First-principles data

Ca3Ga4Al2 in C2/m; r2SCAN meta-GGA; electronic density of states near the Fermi level (within about 0.2 eV) 0.342 states/eV per atom
AgBC4PN3 in R3m; HSE06 hybrid DFT; atomic volume 21 Å^3/atom
Sc2Al3SiGe in P1; SevenNet-l3i5 (machine-learned potential); atomic volume 18 Å^3/atom
InScN2 in P-3m1, ordering with P-3m1 symmetry, 25% of pairs unlike; DFT (PBEsol); energy per atom referenced to the P-3m1-ordered phase with 50% unlike pairs -9.859 meV atom⁻¹
SrRuO3 in I4/mcm; r2SCAN meta-GGA; net magnetization 0.4 μB/atom; vs measured: SrRuO3 (GdFeO3-type orthorhombic perovskite, Pnma): saturation moment per atom 0.32 μB (approximate)
NaLi3ZrSe2S2 in Cmm2; HSE06 hybrid DFT; calculated bandgap energy 3.9 eV
Mg2LaTaO6 in R-3; DFT (PBEsol); formation energy -2.9 eV/atom
Co3Ga2In2 in R-3m, (10-10) plane strained biaxially by +1.5%; r2SCAN meta-GGA; atomic volume 15 Å^3/atom
Cr2TiW2N5 in P3m1; HSE06 hybrid DFT; calculated bandgap energy 0.0 eV
Mg2Pb2P3As in C2; PBEsol+D3 (remark: doubtful: the gap is so narrow that the bands may be inverted); electron effective mass 0.04 m₀
AlAsSSe3 in P1, under uniaxial strain of +1.6% in the [010] direction; HISS; calculated smallest direct gap 2.627 eV; energy relative to the unstrained structure 0.433 meV atom⁻¹; uniaxial stress σ (positive in tension) 0.328 GPa
Fe4Co5 in I4/mmm; MACE-MPA-0 (machine-learned potential); bulk modulus B 208 GPa